We ran hybrid DFT (HSE06) on ZnSe [P4<sub>2</sub>/mnm] and found that its theoretical E<sub>g</sub> (direct) is 2.560 eV. As measured, ZnSe (F-43m) has a band gap of 2.67 eV (300 K, direct).
We ran DFT (PBEsol) on a (11-20)-oriented surface of Mo<sub>3</sub>Ta<sub>4</sub> [R3m] (6.8 Å thick) and found that its surface energy γ is 3.0 J m⁻².